We ran PBEsol+DMFT on substitutional vanadium on the chromium site in ZnAgCr4S8 (space group F-43m) (25% V) and found that its largest lasting magnetic moment of any d shell in the paramagnetic regime is 3.040 μB and its max. instantaneous d moment is 3.277 μB.
We ran WC on PdTlF3 (space group Pm-3m) and found that its density of states within about 0.4 eV of the Fermi energy is 0.274 states/eV per atom.
When the (100) surface of Cu2AlBSe4 (space group I-4) (13.4 Å film) is calculated with r2SCAN+D3(BJ), the electron affinity is 4.85 eV.
When an IrF3(10-10) slab (space group R-3c) (7.1 Å film) is calculated with PBEsol, the calculated minimum direct band gap is 0.310 eV.